DFT results

r²SCAN predicts that CaPdIn6 (space group P4/mmm) has a reflectance at 589 nm of 65.65 %, a refractive index at 589 nm of 3.640, an extinction coefficient at 589 nm of 4.567, a refractive index at 193 nm of 0.578 and an extinction coefficient at 193 nm of 1.879.

GGA-PBEsol predicts that GaSc₆Si (space group P6̄m2) has a reflectance at 589 nm of 55.23 %, a refractive index at 589 nm of 2.263, an extinction coefficient at 589 nm of 3.094, a refractive index at 193 nm of 1.201 and an extinction coefficient at 193 nm of 2.440.

r²SCAN gives Cu₇Si₂ (space group P3̄m1) a reflectance at 589 nm of 41.89 %, a refractive index at 589 nm of 2.175, an extinction coefficient at 589 nm of 2.211 and an extinction coefficient at 193 nm of 1.953.

GGA-PBEsol predicts that B₃InNP₃ (space group Pm) (on the lattice of GaB3NP3) has a reflectance at 589 nm of 30.34 %, a refractive index at 589 nm of 3.249, an extinction coefficient at 589 nm of 0.776, a refractive index at 193 nm of 2.503 and an extinction coefficient at 193 nm of 2.875.

r²SCAN predicts that In₂Sb₄SnZn (space group Amm2) has a reflectance at 589 nm of 37.63 %, a refractive index at 589 nm of 3.679, an extinction coefficient at 589 nm of 1.305, a refractive index at 193 nm of 0.788 and an extinction coefficient at 193 nm of 2.067.

GGA-PBEsol predicts that AsGa₄PSb₂ (space group Amm2) (at 1 GPa) has a reflectance at 589 nm of 41.21 %, a refractive index at 589 nm of 4.243, an extinction coefficient at 589 nm of 1.175, a refractive index at 193 nm of 0.920 and an extinction coefficient at 193 nm of 2.508.

GGA-PBEsol predicts that BeHg3TeS3 (space group Amm2) has a reflectance at 589 nm of 32.04 %, a refractive index at 589 nm of 3.382, an extinction coefficient at 589 nm of 0.839, a refractive index at 193 nm of 2.111, an extinction coefficient at 193 nm of 1.869 and an onset of strong absorption (10 per μm) of 1.797 eV.

GGA-PBEsol predicts that magnesium aluminate spinel (space group Fd3̄m) (-1.5% uniaxial strain along [111]) has a reflectance at 589 nm of 7.915 %, a refractive index at 589 nm of 1.783, an extinction coefficient at 589 nm of 0.000, a refractive index at 193 nm of 2.035 and an extinction coefficient at 193 nm of 0.203. In the lab, unstrained MgAl2O4 (cubic spinel, Fd-3m) shows a refractive index of 1.72 (ceramic).

r²SCAN gives Sr2CdAg4Ga3 (space group P-4m2) a reflectance at 589 nm of 73.23 %, a refractive index at 589 nm of 1.340, an extinction coefficient at 589 nm of 3.814, a refractive index at 193 nm of 1.000 and an extinction coefficient at 193 nm of 1.637.

GGA-PBEsol predicts that AlRh₄Ti₅ (space group P4/mmm) (on the lattice of Ti5Mo4Al) has a reflectance at 589 nm of 48.25 %, a refractive index at 589 nm of 3.510, an extinction coefficient at 589 nm of 2.606, a refractive index at 193 nm of 0.889 and an extinction coefficient at 193 nm of 2.551.

r²SCAN gives Hf₂InV (space group P4/mmm) a reflectance at 589 nm of 48.43 %, a refractive index at 589 nm of 4.112, a refractive index at 193 nm of 1.074 and an extinction coefficient at 193 nm of 2.075.

GGA-PBEsol predicts that Mo2FeB2 (space group P4/mbm) (+2.4% biaxial strain in the (110) plane) has a reflectance at 589 nm of 59.26 %, a refractive index at 589 nm of 3.641 and a refractive index at 193 nm of 1.650.